DFT results

crystal & case & functional & remark & result \\
\hline
α-quartz SiO2(0001) with 9.7 geminal silanols per nm², after 9.7 exchanges per nm² of OH for Cl & one impact of a neutral 50 eV Ar atom, incident along the normal, on a line that passes 1.93 Å from Cl 0.7 Å above the top and 0.54 Å from O 1.4 Å below the top, slab at 0 K, depths below the host's highest atom, negative above it & r2SCAN molecular dynamics & the slab is thin for this impact; one trajectory, not a mean & projectile depth in the 0.8 fs snapshot -3.84 Å; projectile depth in the 5 fs snapshot -3.19 Å; projectile depth in the 9.2 fs snapshot -2.54 Å; projectile depth in the 13.4 fs snapshot -1.90 Å; projectile depth in the 17.6 fs snapshot -1.26 Å; projectile depth in the 22 fs snapshot -0.63 Å \\
reconstructed adsorbate-free β-Si$_3$N$_4$(0001) & one impact of a neutral 5 eV O atom, incident along the normal, aimed at a point 0.1 Å from the highest Si atom, on a line that passes 0.10 Å from Si 0.6 Å below the top and 1.66 Å from N at the top, slab at 0 K, depths below the host's highest atom, negative above it & r2SCAN molecular dynamics & one trajectory, not a mean & projectile depth in the 1.1 fs snapshot -2.81 Å; projectile depth in the 9.1 fs snapshot -2.18 Å; projectile depth in the 16.9 fs snapshot -1.55 Å; projectile depth in the 24.5 fs snapshot -0.92 Å; projectile depth in the 28.3 fs snapshot -0.71 Å; projectile depth in the 40.3 fs snapshot -1.01 Å \\
(2×1)-reconstructed silicon (100) surface with one chlorine atom bonded to each dimer atom & one impact of a neutral 25 eV Ne atom, incident along the normal, aimed at a point 0.1 Å from the highest Si atom, on a line that passes 0.75 Å from Cl 1.9 Å above the top and 0.10 Å from Si at the top, slab at 0 K, depths below the host's highest atom, negative above it & r2SCAN molecular dynamics & one trajectory, not a mean & projectile depth in the 27.2 fs snapshot -2.39 Å; projectile depth in the 36.2 fs snapshot -2.18 Å; projectile depth in the 65 fs snapshot -2.26 Å; projectile depth in the 94.9 fs snapshot -2.55 Å; projectile depth in the 118.9 fs snapshot -3.15 Å; projectile depth in the 160.9 fs snapshot -4.39 Å \\